compound & theory & remark & n-type barrier height [eV] & p-type barrier height [eV] \\
\hline
NbGe₂–GaAs(100) interface & r2SCAN with HSE06 band edges & this method failed a lab check: a barrier's change between two contacts on one III–V crystal; this method failed a lab check: a barrier's change between two nitrides or other such compounds on Si or Ge & 0.709 & 0.517 \\